Computed values

At the r²SCAN+D3(BJ) level, 1T-tantalum disulfide shows a formation energy of -1.24 eV per atom. In the lab, TaS2 (phase not stated) shows a formation enthalpy of -84.6 kcal/mol (298 K).
According to DFT-r2SCAN, tetragonal SrSiAs₂ [I-42d] has a formation energy of -0.75 eV per atom.
According to DFT-HSE06, orthorhombic Ag₂SnSTe₂ [Cmc2₁] has a formation energy of -0.23 eV per atom.
At the DFT-r2SCAN level, tetragonal Ru₂CoAl₂ [I4/mmm] shows a formation energy of -0.33 eV per atom.